Calculated properties

Within r²SCAN+rVV10, a Ca$_{3}$TeO$_{6}$(11$\bar{1}$) slab (P2$_{1}$/c) is found to have a surface energy γ of 1.51 J/m².

a TiMnSn$_{4}$(10$\bar{1}$1) slab (P6$_{2}$22) was studied in DFT-r2SCAN, where its surface energy γ equals 0.81 J/m².

Within DFT-r2SCAN, the (210) surface of ZrZn (Pm-3m) is found to have a surface energy γ of 2.00 J/m².

Within DFT-r2SCAN, a Li$_{2}$PbF$_{6}$(20$\bar{2}$1) slab (P$\bar{3}$1m) is found to have a surface energy γ of 0.46 J/m².

Within DFT-r2SCAN, a PbZrF$_{6}$(110) slab (Cmme) is found to have a surface energy γ of 0.39 J/m².

The (131) surface of Sc4SiS2 (Cmc21) was studied in DFT-r2SCAN, where its surface energy γ equals 1.08 J/m².

The (11-20) surface of LaVGe3 (P63/mmc) was studied in DFT-PBEsol, where its surface energy γ equals 1.32 J/m².

The (011) surface of Cs2P3 (Fmmm) was studied in DFT-r2SCAN, where its surface energy γ equals 0.21 J/m².

Within DFT-r2SCAN, a W$_{2}$Mn$_{3}$Si(10$\bar{1}$2) slab (P6$_{3}$/mmc) is found to have a surface energy γ of 2.83 J/m².

Within r²SCAN+rVV10, a C$_{11}$H$_{15}$BF$_{2}$(111) slab (P$\bar{1}$) is found to have a surface energy γ of 0.12 J/m².

Within DFT-r2SCAN, the (20-21) surface of V2RhC (P63/mmc) is found to have a surface energy γ of 2.50 J/m².

Within DFT-r2SCAN, a ScCrTeO$_{6}$(10$\bar{1}$2) slab (P$\bar{3}$1c) is found to have a surface energy γ of 1.29 J/m².

Within DFT-r2SCAN, a LiAu$_{7}$Al$_{2}$(001) slab (I4/mmm) is found to have a surface energy γ of 1.00 J/m².

Within r²SCAN+rVV10, a C$_{12}$H$_{7}$O$_{3}$F(011) slab (P$\bar{1}$) is found to have a surface energy γ of 0.12 J/m².

a BI$_{3}$(0001) slab (P6$_{3}$/m) was studied in r²SCAN+rVV10, where its surface energy γ equals 0.10 J/m².

a perovskite KMgF$_{3}$(211) slab (Pm$\bar{3}$m) was studied in DFT-r2SCAN, where its surface energy γ equals 0.88 J/m².

Within r²SCAN+U, a MgFeGaO$_{4}$(110) slab (Imma) (remark: may be polar) is found to have a surface energy γ of 1.51 J/m².

Within DFT-r2SCAN, a KTlSe$_{3}$(120) slab (P2$_{1}$/c) is found to have a surface energy γ of 0.13 J/m².

a MnAlB(170) slab (Cmcm) was studied in DFT-r2SCAN, where its surface energy γ equals 1.51 J/m².

The (10-10) surface of Ti3Nb3Sn2 (R32) was studied in DFT-r2SCAN, where its surface energy γ equals 1.85 J/m².

The (110) surface of NdP5 (P21/m) was studied in DFT-r2SCAN, where its surface energy γ equals 0.75 J/m².

Within DFT-r2SCAN, a NaCaP(10$\bar{1}$1) slab (P$\bar{6}$2m) is found to have a surface energy γ of 0.70 J/m².

a gamma-TiAl(101) slab was studied in DFT-r2SCAN, where its surface energy γ equals 1.80 J/m².

Within DFT-r2SCAN, a B2 FeCo(211) slab (Pm$\bar{3}$m) is found to have a surface energy γ of 2.92 J/m².

a clinopyroxene CaMnSi$_{2}$O$_{6}$(010) slab was studied in DFT-r2SCAN, where its surface energy γ equals 0.93 J/m².

Within DFT-r2SCAN, the (10-17) surface of SrTi(BO3)2 (R-3) is found to have a surface energy γ of 0.81 J/m².

a TaMn$_{2}$Pt$_{9}$(001) slab (P4/mmm) was studied in DFT-r2SCAN, where its surface energy γ equals 2.11 J/m².

a SiI$_{2}$Br(11$\bar{1}$) slab (C2/m) was studied in r²SCAN+rVV10, where its surface energy γ equals 0.10 J/m².

The (02-21) surface of Cr5Al8 (R3m) was studied in DFT-r2SCAN, where its surface energy γ equals 1.61 J/m².

Within DFT-r2SCAN, a hexagonal LiZnSb(11$\bar{2}$0) slab (P6$_{3}$mc) is found to have a surface energy γ of 0.52 J/m².

Within DFT-r2SCAN, a CdGeP$_{2}$ chalcopyrite(001) slab is found to have a surface energy γ of 0.83 J/m².

The (212) surface of NiGaSn (Pnma) (no spin) was studied in DFT-r2SCAN, where its surface energy γ equals 0.82 J/m².